Simulation summary

| Crystal | Case | Theory | Remark | Isotropic hyperfine constant a_iso of ¹³⁹La [MHz] | ¹³⁹La dipolar hyperfine term A_dip (A∥ = A_iso + 2A_dip) [MHz] |
|---|---|---|---|---|---|
| hexagonal La₂O₃ | vacant O site, charge +1, spin 1/2, on the O site with 6 La at a mean 2.73 Å, about D3d symmetry, nucleus: La with 7 O at 2.35 to 2.75 Å, 3.82 Å from the atom with the most spin, mean of 6 alike | PBEsol on HSE06 geometries | the isotropic part lacks core polarization | 12.6 | 0.16 |